Calculated properties

According to PET-OMat-S (machine-learned potential), SnSe2 (R-3m) (remark: doubtful: it includes the strain energy of another functional's geometry) has an energy relative to the 1T phase of -4.07 meV per atom.